Computed values

## NaAlGeSe4 in I-4
PET-OMAD-S (machine-learned potential) results
C44: 18.51 GPa
Poisson's ratio from the Hill-averaged bulk and shear moduli: 0.257
speed of sound (longitudinal, polycrystalline): 3.062 km/s
speed of sound (shear waves, polycrystal): 1.753 km/s
Debye temperature from elastic constants: 194.3 K